Relaxed structures from a DFT study of these cases:
- a Ga vacancy with added 2 H near the interface of amorphous Al2O3 on amorphous InGaZnO4
- a Ga vacancy near the interface of amorphous Al2O3 on amorphous InGaZnO4

They can include metastable forms and reference structures, such as a clean host or a free molecule. Learned potentials proposed many of the starting structures, and made any amorphous part.

A periodic cell (Al52Ga19H2In20O158Zn20, charge -1), relaxed in r2SCAN:
271
Lattice="11 0 0 0 11 0 0 0 25.6374" pbc="T T T"
O 7.596 9.477 0.218
Ga 8.299 3.747 0.326
O 0.296 9.914 0.252
In 2.572 3.936 0.488
Zn 6.931 0.238 0.676
Zn 3.575 0.517 0.678
O 5.716 7.177 0.665
Ga 5.695 5.287 1.101
O 8.957 5.331 1.098
In 3.575 7.495 1.095
O 1.388 7.705 1.126
In 9.424 9.081 1.085
O 5.868 3.207 1.189
In 10.942 6.138 1.167
O 3.84 5.372 1.295
O 3.077 2.19 1.614
O 9.08 2.662 1.622
O 3.354 9.767 1.558
Zn 10.984 2.881 1.66
O 0.396 0.961 1.754
Zn 1.481 9.617 1.871
O 0.921 4.473 2.173
O 5.775 0.268 2.292
O 8.813 10.563 2.51
Ga 5.815 2.081 2.592
O 9.654 7.517 2.554
O 6.381 5.528 2.888
Zn 8.435 5.793 2.977
Ga 10.388 0.276 3.128
O 4.274 7.664 3.112
Ga 2.835 1.999 3.413
Zn 8.835 2.834 3.534
O 0.417 9.7 3.522
In 4.297 9.849 3.46
O 1.081 6.72 3.723
O 7.173 1.989 3.839
O 4.587 2.632 3.89
O 2.881 0.303 4.044
Zn 4.993 4.641 4.022
Ga 1.346 4.867 3.962
Ga 10.738 7.955 4.008
In 7.41 10.877 4.216
O 1.616 2.98 4.328
O 9.297 4.522 4.27
Zn 2.888 7.112 4.37
In 6 7.28 4.351
O 6.063 9.338 4.382
O 10.089 1.429 4.525
O 3.201 5.16 4.567
O 7.889 6.868 5.069
Zn 1.647 10.19 5.064
O 3.011 8.842 5.19
O 6.158 4.127 5.543
Ga 5.627 2.339 5.561
Zn 0.061 2.922 5.63
O 8.768 10.04 5.581
O 10.614 8.068 5.801
O 0.801 4.865 5.857
O 6.424 0.762 5.961
In 8.222 4.944 5.994
O 5.013 6.819 6.184
In 2.724 3.974 6.358
In 9.773 0.516 6.61
O 4.041 2.261 6.593
In 8.628 8.211 6.703
O 0.815 10.69 6.736
Zn 0.259 6.476 6.754
O 9.612 2.632 7.013
O 1.387 2.469 7.142
In 3.846 8.292 7.058
Zn 2.673 0.868 7.271
O 9.386 6.231 7.407
Zn 5.579 5.423 7.485
O 1.724 7.6 7.63
O 4.021 10.356 7.557
O 7.347 4.448 7.834
In 6.201 10.763 7.774
O 6.964 8.749 7.931
Ga 0.785 9.207 7.879
O 3.909 4.498 7.974
O 8.305 0.399 8.169
In 7.983 2.545 8.52
O 10.044 8.993 8.534
O 5.977 1.882 8.63
Ga 4.316 2.74 8.565
In 0.153 3.015 8.768
Zn 8.513 5.482 9.047
O 3.205 1.283 9.208
O 4.112 8.22 9.164
O 10.807 1.033 9.36
O 5.856 6.064 9.379
O 1.804 9.7 9.376
Zn 2.264 7.455 9.649
Ga 3.741 10.057 9.613
O 9.363 3.759 9.669
In 6.211 8.077 9.844
O 5.627 10.394 9.902
Zn 1.495 0.479 10.047
O 1.596 3.838 9.97
In 9.21 10.933 10.02
Ga 10.014 7.921 10.08
O 0.442 6.876 10.349
O 8.399 7.011 10.251
O 4.496 3.434 10.377
Zn 5.966 1.333 10.543
Ga 4.58 5.336 10.472
O 7.952 1.526 10.612
O 3.039 6.229 10.899
Ga 2.833 2.923 11.093
O 9.748 9.378 11.266
O 1.986 1.401 11.602
In 1.2 5.257 11.557
O 3.391 9.826 11.577
In 9.124 2.815 11.745
O 6.169 8.489 11.928
O 5.46 5.576 12.139
Zn 8.188 6.371 12.072
H 6.219 4.963 12.174
Zn 5.203 10.205 12.237
O 5.221 1.18 12.271
O 10.835 3.723 12.288
O 8.004 4.543 12.412
H 3.494 7.056 12.487
O 2.745 4.022 12.57
O 10.084 1.005 12.725
Ga 0.9 1.268 13.016
Ga 9.921 9.063 13.089
Ga 2.448 9.26 13.081
O 3.361 7.566 13.313
O 0.655 8.361 13.305
O 8.506 7.772 13.35
Zn 4.239 4.665 13.483
O 0.609 5.65 13.599
Ga 5.969 1.961 13.69
Ga 6.75 8.396 13.685
O 7.831 2.188 13.754
O 1.584 10.778 13.844
O 5.878 3.758 14.098
Al 0.067 4.037 14.059
Al 7.739 4.039 14.104
O 6.379 10.167 14.059
O 0.904 2.491 14.34
Al 0.727 7.074 14.535
O 9.588 9.972 14.635
In 9.358 1.077 14.789
O 9.44 3.856 14.855
O 7.493 5.595 15.029
O 3.22 9.282 14.993
O 4.155 5.731 15.233
Al 3.724 7.56 15.19
O 5.794 7.615 15.199
O 5.365 1.418 15.393
O 2.057 6.83 15.62
O 10.316 7.267 15.574
Al 2.023 10.448 15.554
Al 6.255 10.904 15.645
O 3.111 3.434 15.775
Al 5.843 5.739 15.792
O 0.707 4.3 16.035
Al 2.477 5.099 16.024
Al 8.748 6.505 15.959
Al 1.44 2.544 16.053
Al 9.916 8.982 16.089
O 7.878 0.342 16.223
O 2.271 1.009 16.272
O 0.577 9.666 16.333
Al 4.646 2.783 16.365
O 8.268 8.224 16.361
O 10.55 1.907 16.501
Al 9.831 3.61 16.666
O 5.751 4.152 16.761
O 5.606 9.746 16.787
Al 6.586 8.217 16.911
O 8.083 2.868 17.235
O 8.968 5.201 17.177
O 3.996 7.682 17.253
O 6.65 6.4 17.377
Al 7.292 4.406 17.598
O 2.811 10.2 17.691
Al 7.924 1.201 17.762
O 2.539 5.256 17.8
Al 4.254 9.316 17.82
O 4.329 1.982 17.9
O 1.58 2.614 18.025
Al 1.07 9.617 18.041
Al 2.682 1.081 18.105
Al 2.784 6.907 18.307
O 10.356 3.552 18.483
O 1.422 7.98 18.546
O 10.224 9.126 18.488
O 6.514 0.566 18.632
Al 10.917 1.815 18.593
Al 1.189 4.338 18.611
O 9.347 0.848 18.747
O 6.795 8.524 18.702
O 0.909 0.23 18.798
O 0.155 5.783 18.876
Al 7.241 6.814 19.144
Al 9.491 5.085 19.2
O 7.506 4.78 19.322
O 8.982 6.872 19.339
Al 10.737 7.475 19.25
Al 5.151 1.552 19.444
O 4.591 9.362 19.62
Al 9.51 10.32 19.619
Al 6.416 9.995 19.769
O 3.373 0.929 19.861
O 3.494 6.754 19.926
O 1.906 4.263 20.321
O 0.478 1.938 20.415
O 6.024 2.831 20.441
O 5.985 6.417 20.352
O 8.027 10.194 20.493
Al 1.003 0.222 20.69
Al 4.872 7.788 20.737
Al 6.189 4.651 20.78
O 2.11 9.787 20.837
O 5.595 0.382 20.859
O 9.801 4.732 20.93
Al 3.795 10.518 20.917
Al 2.976 5.494 21.042
O 0.146 7.512 20.983
O 10.48 10.373 21.051
Al 1.318 3.02 21.457
O 6.224 8.806 21.454
O 4.402 4.591 21.623
Al 6.62 1.681 21.811
Al 0.076 5.815 21.798
Al 1.698 8.198 21.766
O 3.636 8.233 22.009
O 1.845 6.289 22.141
Al 7.619 9.636 22.121
O 8.293 2.351 22.243
O 7.219 4.869 22.299
Al 8.907 4.21 22.384
O 1.021 0.492 22.509
O 2.713 2.474 22.485
O 0.446 3.977 22.631
O 3.89 10.948 22.739
Al 4.164 3.389 22.91
Al 10.635 10.258 22.852
O 7.002 0.113 22.995
O 9.083 9.089 22.974
O 5.637 2.427 23.116
O 9.807 5.967 23.073
Al 2.488 0.868 23.297
O 0.793 8.878 23.271
O 5.046 6.43 23.607
Al 4.159 7.895 23.641
Al 6.6 5.753 23.719
Al 5.366 10.821 23.729
Al 9.289 7.479 23.763
Al 8.726 1.734 23.87
O 10.022 0.538 24.173
O 9.327 3.555 24.203
O 7.595 7.166 24.198
Al 0.114 3.928 24.33
O 5.374 9.118 24.251
O 4.07 3.477 24.678
O 2.837 8.029 24.764
O 2.163 0.536 24.956
Al 5.728 2.65 25.022
Al 1.058 8.4 25.017
O 6.697 4.594 25.1
O 5.205 0.815 25.201
O 7.519 1.951 25.175
O 0.997 5.15 25.209
O 10.273 7.676 25.229
Al 6.57 8.217 25.213
O 0.59 2.574 25.353
Al 0.461 0.74 25.518

A periodic cell (Al52Ga19H2In20O158Zn20, charge -1), relaxed in r2SCAN:
271
Lattice="11 0 0 0 11 0 0 0 25.6374" pbc="T T T"
O 7.591 9.477 0.212
O 0.295 9.914 0.248
Ga 8.303 3.752 0.321
In 2.571 3.935 0.488
Zn 6.947 0.243 0.691
Zn 3.57 0.52 0.68
O 5.713 7.181 0.67
Ga 5.692 5.289 1.095
O 8.955 5.335 1.1
In 3.572 7.497 1.098
O 1.385 7.707 1.131
In 9.419 9.08 1.075
O 5.855 3.21 1.185
In 10.939 6.139 1.174
O 3.837 5.373 1.295
O 3.072 2.191 1.623
O 9.079 2.668 1.62
O 3.344 9.778 1.57
O 0.392 0.963 1.747
Zn 10.982 2.884 1.654
Zn 1.469 9.619 1.874
O 0.915 4.473 2.181
O 5.79 0.272 2.316
O 8.791 10.582 2.477
Ga 5.8 2.093 2.59
O 9.636 7.526 2.554
O 6.371 5.532 2.885
Zn 8.422 5.801 2.976
Ga 10.367 0.283 3.108
O 4.254 7.665 3.116
Ga 2.822 2.003 3.422
Zn 8.83 2.852 3.53
O 0.391 9.706 3.517
In 4.259 9.847 3.483
O 1.053 6.722 3.734
O 7.159 2.024 3.839
O 4.574 2.64 3.893
Zn 4.972 4.653 4.007
Ga 1.321 4.869 3.975
Ga 10.712 7.963 4.014
O 2.855 0.311 4.066
In 7.371 10.888 4.179
O 1.602 2.981 4.343
O 9.29 4.538 4.273
In 5.985 7.29 4.346
Zn 2.869 7.108 4.377
O 6.026 9.35 4.405
O 10.076 1.44 4.503
O 3.18 5.156 4.562
O 7.868 6.872 5.072
Zn 1.609 10.191 5.072
O 2.972 8.843 5.189
O 8.738 10.025 5.526
Ga 5.634 2.359 5.557
O 6.13 4.162 5.55
Zn 0.068 2.919 5.652
O 10.587 8.075 5.808
O 0.796 4.869 5.879
O 6.463 0.799 5.961
In 8.223 4.953 6.002
O 4.965 6.82 6.155
In 2.728 3.969 6.358
In 9.723 0.519 6.538
O 4.052 2.253 6.592
In 8.6 8.218 6.7
O 0.761 10.701 6.736
Zn 0.236 6.484 6.763
O 9.63 2.618 7.012
In 3.831 8.296 7.057
O 1.406 2.465 7.164
Zn 2.679 0.864 7.251
Zn 5.562 5.391 7.415
O 9.361 6.243 7.419
O 4.033 10.357 7.512
O 1.687 7.63 7.634
O 7.35 4.417 7.83
In 6.209 10.784 7.756
O 6.933 8.771 7.904
Ga 0.732 9.234 7.894
O 3.911 4.475 7.976
O 8.337 0.392 8.155
In 8.014 2.535 8.53
O 5.992 1.883 8.643
Ga 4.321 2.724 8.579
O 10.009 8.977 8.578
In 0.18 3.012 8.789
Zn 8.464 5.49 9.06
O 3.241 1.219 9.194
O 4.07 8.262 9.174
O 5.855 6.125 9.26
O 1.781 9.732 9.372
O 10.849 1.076 9.498
Zn 2.195 7.569 9.634
Ga 3.741 10.123 9.57
O 9.394 3.78 9.661
In 6.185 8.127 9.839
O 5.633 10.399 9.889
O 1.627 3.878 9.983
In 9.254 10.905 10.001
Zn 1.551 0.511 10.132
Ga 9.929 7.869 10.128
O 8.293 7.012 10.267
O 4.512 3.456 10.386
O 0.434 6.887 10.367
Ga 4.79 5.319 10.492
Zn 6.015 1.324 10.556
O 7.988 1.506 10.589
O 3.081 6.235 10.815
Ga 2.861 3.039 11.184
O 9.738 9.355 11.276
In 1.069 5.229 11.555
O 3.344 9.833 11.575
O 2.099 1.468 11.66
In 9.162 2.796 11.735
H 3.273 6.693 11.665
Zn 7.559 6.249 12.021
O 6.004 8.527 11.976
O 5.607 5.8 12.057
O 5.21 1.234 12.263
O 10.965 3.555 12.298
Zn 5.139 10.286 12.268
O 8.211 4.512 12.44
O 2.808 4.231 12.58
O 10.085 0.999 12.73
H 4.359 7.724 12.727
Ga 0.895 1.314 12.992
Ga 9.867 8.967 13.082
Ga 2.412 9.263 13.085
O 3.526 7.543 13.216
Zn 4.436 4.876 13.344
O 8.418 7.728 13.271
O 0.667 8.323 13.288
O 0.447 5.636 13.557
Ga 5.959 2.006 13.694
Ga 6.769 8.459 13.694
O 7.816 2.157 13.767
O 1.548 10.789 13.822
O 5.908 3.804 14.077
Al 0.067 3.994 14.083
Al 7.774 4.032 14.07
O 6.366 10.216 14.063
O 0.944 2.474 14.369
Al 0.678 7.031 14.512
O 9.575 9.933 14.608
In 9.354 1.058 14.778
O 9.449 3.776 14.876
O 7.519 5.58 15.031
O 3.176 9.271 14.961
O 4.19 5.738 15.237
Al 3.75 7.566 15.195
O 5.801 7.635 15.193
O 5.37 1.441 15.398
O 2.079 6.795 15.486
Al 1.99 10.462 15.525
O 10.31 7.266 15.583
Al 6.258 10.931 15.657
O 3.123 3.423 15.799
Al 5.871 5.715 15.781
O 0.724 4.303 16.012
Al 2.514 5.09 15.985
Al 8.742 6.501 15.97
Al 1.464 2.541 16.071
Al 9.91 8.985 16.083
O 7.893 0.325 16.237
O 2.283 0.995 16.281
O 0.565 9.677 16.332
Al 4.652 2.785 16.381
O 8.269 8.225 16.364
O 10.567 1.887 16.528
Al 9.826 3.579 16.675
O 5.765 4.143 16.77
O 5.599 9.754 16.78
Al 6.585 8.222 16.899
O 8.974 5.186 17.18
O 3.971 7.695 17.231
O 8.092 2.852 17.258
O 6.657 6.402 17.366
Al 7.302 4.39 17.602
O 2.814 10.195 17.714
Al 7.934 1.186 17.776
O 2.531 5.276 17.768
Al 4.258 9.319 17.826
O 4.338 1.973 17.911
O 1.596 2.614 18.029
Al 1.072 9.62 18.038
Al 2.69 1.071 18.113
Al 2.785 6.911 18.307
O 10.37 3.551 18.484
O 1.418 7.977 18.532
O 10.228 9.127 18.494
O 6.519 0.556 18.639
Al 10.925 1.809 18.587
Al 1.197 4.343 18.595
O 6.786 8.522 18.695
O 0.913 0.228 18.804
O 9.353 0.845 18.765
O 0.16 5.783 18.879
Al 7.241 6.811 19.134
Al 9.497 5.083 19.195
Al 10.737 7.475 19.246
O 7.506 4.779 19.323
O 8.982 6.87 19.329
Al 5.155 1.546 19.453
O 4.595 9.358 19.627
Al 9.516 10.316 19.627
Al 6.42 9.99 19.772
O 3.377 0.926 19.873
O 3.5 6.754 19.92
O 1.917 4.266 20.31
O 5.988 6.416 20.349
O 0.484 1.937 20.417
O 6.026 2.829 20.446
O 8.031 10.181 20.497
Al 1.006 0.223 20.694
Al 4.878 7.786 20.739
Al 6.193 4.65 20.778
O 2.112 9.784 20.843
O 5.601 0.377 20.866
O 9.801 4.732 20.928
Al 3.797 10.513 20.924
Al 2.98 5.495 21.038
O 0.146 7.514 20.98
O 10.484 10.372 21.059
Al 1.325 3.025 21.448
O 6.227 8.8 21.462
O 4.405 4.593 21.625
Al 6.621 1.679 21.815
Al 0.077 5.816 21.792
Al 1.697 8.197 21.766
O 3.638 8.229 22.01
O 1.846 6.29 22.136
Al 7.621 9.633 22.126
O 8.293 2.351 22.245
O 7.22 4.869 22.3
Al 8.907 4.209 22.381
O 1.024 0.488 22.515
O 2.716 2.475 22.482
O 0.454 3.982 22.626
O 3.893 10.948 22.745
Al 4.166 3.389 22.909
Al 10.639 10.256 22.855
O 7.006 0.112 23.002
O 9.086 9.089 22.98
O 5.636 2.424 23.12
O 9.81 5.967 23.072
Al 2.491 0.871 23.298
O 0.793 8.873 23.273
O 5.046 6.43 23.615
Al 4.157 7.895 23.643
Al 6.601 5.753 23.718
Al 5.369 10.822 23.737
Al 9.29 7.477 23.764
Al 8.726 1.733 23.871
O 10.023 0.54 24.176
O 9.33 3.556 24.202
O 7.596 7.165 24.2
Al 0.118 3.934 24.325
O 5.37 9.117 24.253
O 4.068 3.475 24.678
O 2.837 8.029 24.769
O 2.164 0.54 24.957
Al 5.726 2.647 25.023
Al 1.057 8.398 25.019
O 6.699 4.597 25.101
O 5.209 0.813 25.213
O 7.52 1.955 25.177
O 0.996 5.153 25.214
O 10.273 7.673 25.231
Al 6.567 8.216 25.212
O 0.594 2.578 25.349
Al 0.461 0.742 25.512

A periodic cell (Al52Ga19H2In20O158Zn20, charge -1), relaxed in r2SCAN:
271
Lattice="11 0 0 0 11 0 0 0 25.6374" pbc="T T T"
O 7.588 9.477 0.212
O 0.294 9.912 0.242
Ga 8.301 3.756 0.324
In 2.569 3.937 0.49
Zn 6.947 0.244 0.685
Zn 3.567 0.524 0.679
O 5.709 7.181 0.666
Ga 5.691 5.291 1.095
O 8.952 5.338 1.107
In 3.57 7.499 1.097
O 1.384 7.709 1.129
In 9.42 9.082 1.068
O 5.852 3.212 1.183
In 10.939 6.137 1.177
O 3.835 5.376 1.295
O 3.073 2.192 1.625
O 9.083 2.667 1.613
O 3.349 9.78 1.567
O 0.397 0.96 1.744
Zn 10.987 2.881 1.653
Zn 1.473 9.627 1.865
O 0.919 4.469 2.183
O 5.797 0.275 2.317
O 9.649 7.53 2.546
O 8.801 10.585 2.47
Ga 5.809 2.096 2.589
O 6.371 5.534 2.882
Zn 8.424 5.812 2.987
Ga 10.375 0.28 3.11
O 4.26 7.671 3.115
Ga 2.831 2.004 3.425
Zn 8.845 2.857 3.524
O 0.408 9.71 3.517
In 4.268 9.852 3.478
O 1.07 6.718 3.721
O 7.173 2.028 3.829
O 4.584 2.642 3.895
Zn 4.982 4.655 4.006
Ga 1.336 4.868 3.977
Ga 10.736 7.964 3.996
O 2.865 0.312 4.069
In 7.379 10.893 4.166
O 9.306 4.538 4.274
O 1.62 2.985 4.351
Zn 2.877 7.111 4.373
In 5.984 7.293 4.352
O 6.034 9.354 4.406
O 10.096 1.448 4.499
O 3.194 5.161 4.568
O 7.882 6.866 5.036
Zn 1.617 10.201 5.085
O 2.978 8.846 5.189
O 6.148 4.167 5.544
O 8.77 10.04 5.494
Ga 5.644 2.369 5.556
Zn 0.082 2.927 5.656
O 10.609 8.067 5.787
O 6.477 0.809 5.95
O 0.815 4.874 5.886
In 8.228 4.952 5.995
O 4.985 6.829 6.174
In 2.746 3.965 6.363
In 9.744 0.526 6.532
O 4.083 2.264 6.614
In 8.63 8.224 6.64
Zn 0.256 6.492 6.768
O 0.771 10.696 6.75
O 9.644 2.627 7.013
In 3.822 8.305 7.052
O 1.425 2.458 7.165
Zn 2.72 0.885 7.288
Zn 5.57 5.402 7.446
O 9.367 6.259 7.404
O 4.048 10.367 7.539
O 1.698 7.64 7.652
In 6.213 10.803 7.741
O 7.357 4.431 7.832
O 6.955 8.787 7.806
Ga 0.763 9.249 7.936
O 3.918 4.487 7.979
O 8.342 0.402 8.137
In 8.022 2.542 8.53
Ga 4.357 2.761 8.624
O 10.023 9.009 8.588
O 6.008 1.869 8.676
In 0.203 3.024 8.792
Zn 8.505 5.493 9.048
O 3.289 1.241 9.236
O 4.106 8.251 9.157
O 5.838 6.106 9.31
O 1.817 9.743 9.4
O 10.868 1.085 9.495
O 9.404 3.786 9.649
Ga 3.769 10.09 9.61
Zn 2.233 7.482 9.651
In 6.234 8.117 9.688
O 5.698 10.327 9.902
O 1.66 3.839 9.99
In 9.277 10.902 9.967
Zn 1.575 0.53 10.126
Ga 9.931 7.881 10.123
O 8.265 7.046 10.232
O 0.392 6.864 10.343
O 4.543 3.515 10.411
Ga 4.638 5.421 10.522
Zn 6.066 1.254 10.572
O 8.027 1.501 10.592
O 3.029 6.273 10.889
Ga 2.901 3.002 11.177
O 9.698 9.361 11.277
In 1.206 5.271 11.56
O 3.365 9.833 11.597
O 2.111 1.447 11.679
In 9.202 2.811 11.716
Zn 7.602 6.232 11.98
O 5.956 8.385 12.035
O 5.565 5.954 12.09
H 5.495 7.453 12.093
O 5.243 1.203 12.269
O 10.968 3.637 12.274
O 8.179 4.497 12.416
Zn 5.054 10.263 12.413
H 3.35 7.031 12.478
O 2.856 4.15 12.606
O 10.106 1.035 12.753
Ga 0.92 1.313 13.018
Ga 9.843 8.971 13.08
Ga 2.374 9.248 13.083
Zn 4.436 4.867 13.341
O 3.298 7.561 13.307
O 8.394 7.724 13.252
O 0.608 8.338 13.307
O 0.595 5.633 13.601
Ga 5.964 2.027 13.687
O 7.819 2.171 13.797
Ga 6.789 8.424 13.802
O 1.552 10.779 13.842
O 5.914 3.824 14.046
Al 0.079 4.016 14.048
Al 7.782 4.043 14.067
O 6.327 10.183 14.052
O 0.954 2.507 14.366
Al 0.707 7.051 14.539
O 9.527 9.935 14.603
In 9.354 1.064 14.787
O 9.466 3.835 14.858
O 7.499 5.587 15.029
O 3.198 9.281 14.987
O 4.156 5.742 15.228
Al 3.695 7.556 15.205
O 5.78 7.619 15.215
O 5.351 1.442 15.38
Al 1.999 10.451 15.549
O 2.038 6.821 15.627
O 10.288 7.263 15.562
Al 6.235 10.932 15.655
O 3.106 3.428 15.815
Al 5.845 5.71 15.785
Al 2.488 5.09 16.019
Al 8.733 6.489 15.971
Al 1.45 2.542 16.078
O 0.707 4.294 16.085
Al 9.889 8.979 16.067
O 7.868 0.322 16.227
O 2.272 0.998 16.281
O 8.239 8.219 16.342
O 0.544 9.672 16.326
Al 4.631 2.776 16.385
O 10.552 1.888 16.506
Al 9.845 3.598 16.664
O 5.752 4.133 16.756
O 5.592 9.752 16.783
Al 6.562 8.208 16.922
O 8.085 2.849 17.239
O 8.964 5.184 17.181
O 3.986 7.687 17.252
O 6.644 6.388 17.374
Al 7.293 4.383 17.596
O 2.792 10.187 17.698
Al 7.923 1.186 17.767
O 2.548 5.256 17.802
Al 4.242 9.319 17.824
O 4.328 1.958 17.91
O 1.579 2.598 18.041
Al 1.047 9.61 18.037
Al 2.674 1.065 18.117
Al 2.776 6.907 18.307
O 10.352 3.54 18.488
O 1.408 7.974 18.539
O 10.212 9.117 18.495
O 6.512 0.554 18.637
Al 10.912 1.805 18.601
Al 1.185 4.336 18.589
O 6.784 8.513 18.703
O 0.899 0.218 18.806
O 9.342 0.837 18.755
O 0.148 5.776 18.869
Al 7.232 6.797 19.141
Al 9.488 5.072 19.197
Al 10.727 7.465 19.248
O 7.495 4.768 19.321
O 8.973 6.86 19.334
Al 5.146 1.537 19.454
O 4.586 9.357 19.622
Al 9.505 10.311 19.626
Al 6.411 9.985 19.774
O 3.366 0.915 19.872
O 3.486 6.756 19.927
O 1.897 4.263 20.313
O 0.471 1.927 20.424
O 6.017 2.821 20.446
O 5.977 6.408 20.351
O 8.022 10.183 20.498
Al 0.998 0.213 20.696
Al 4.867 7.78 20.738
Al 6.181 4.641 20.779
O 2.103 9.777 20.842
O 5.592 0.371 20.866
O 9.794 4.725 20.929
Al 3.788 10.503 20.927
Al 2.969 5.489 21.036
O 0.14 7.502 20.98
O 10.474 10.365 21.058
Al 1.314 3.02 21.451
O 6.22 8.796 21.457
O 4.395 4.585 21.621
Al 6.614 1.674 21.816
Al 0.073 5.806 21.795
Al 1.691 8.19 21.765
O 3.633 8.233 22.01
O 1.843 6.285 22.14
Al 7.612 9.629 22.126
O 8.286 2.348 22.247
O 7.212 4.864 22.298
Al 8.899 4.206 22.382
O 1.017 0.479 22.517
O 2.707 2.47 22.482
O 0.448 3.979 22.629
O 3.886 10.945 22.746
Al 4.157 3.385 22.909
Al 10.63 10.25 22.856
O 6.997 0.108 23
O 9.078 9.085 22.98
O 5.629 2.42 23.119
O 9.802 5.961 23.073
Al 2.484 0.866 23.297
O 0.786 8.866 23.271
O 5.04 6.427 23.609
Al 4.154 7.893 23.642
Al 6.595 5.752 23.716
Al 5.362 10.82 23.738
Al 9.286 7.473 23.763
Al 8.723 1.734 23.873
O 10.017 0.537 24.177
O 9.325 3.555 24.203
O 7.59 7.163 24.197
Al 0.113 3.933 24.328
O 5.368 9.115 24.251
O 4.063 3.474 24.677
O 2.834 8.028 24.767
O 2.161 0.539 24.957
Al 5.722 2.647 25.022
Al 1.054 8.394 25.016
O 6.697 4.598 25.1
O 5.205 0.812 25.213
O 7.515 1.953 25.177
O 0.992 5.152 25.216
O 10.27 7.67 25.228
Al 6.565 8.216 25.211
O 0.592 2.576 25.347
Al 0.458 0.741 25.51
